Computed values

## ZrHfO₄ (space group #7), La-for-Zr substitution adjacent to an Y-for-Zr substitution, polar orthorhombic phase, Hf and Zr in alternate (001) planes, charge -1, spin 1/2, about C1 symmetry, nucleus: O with 1 Zr at 2.12 Å, 2 Hf at 2.13 to 2.24 Å and 1 La at 2.44 Å, 4.64 Å from the atom with the most spin
r2SCAN on HSE06 geometries results
remark: this charge is never the stable one
quadrupolar coupling constant χ of oxygen-17: -1.51 MHz
∫(ρ↑ − ρ↓) dV over the atom's Voronoi cell: 0.024 electrons

## monoclinic HfO2 (space group P21/c), C on O's site next to W on Hf's site, charge -2, spin 1, on the O site with 4 Hf at a mean 2.20 Å, about C1 symmetry, nucleus: O with 3 Hf at 2.10 to 2.23 Å and 1 W at 2.17 Å, 2.17 Å from the atom with the most spin
r2SCAN on HSE06 geometries results
quadrupolar coupling constant χ of oxygen-17: -1.78 MHz
∫(ρ↑ − ρ↓) dV over the atom's Voronoi cell: 0.054 electrons

## corundum (Al₂O₃), C-for-O substitution adjacent to a Mg-for-Al substitution, charge -1, spin 1, about C1 symmetry, nucleus: O with 4 Al at 1.85 to 1.97 Å, 2.69 Å from the atom with the most spin
r2SCAN on HSE06 geometries results
quadrupolar coupling constant χ of oxygen-17: 2.09 MHz
∫(ρ↑ − ρ↓) dV over the atom's Voronoi cell: 0.044 electrons

## baddeleyite (ZrO₂), Sc-for-Zr substitution adjacent to a Sc-for-Zr substitution, charge -1, spin 1/2, about C1 symmetry, nucleus: O with 3 Zr at 2.05 to 2.20 Å, 2.72 Å from the atom with the most spin
r2SCAN on HSE06 geometries results
remark: this charge is never the stable one
quadrupolar coupling constant χ of oxygen-17: -1.46 MHz
∫(ρ↑ − ρ↓) dV over the atom's Voronoi cell: 0.061 electrons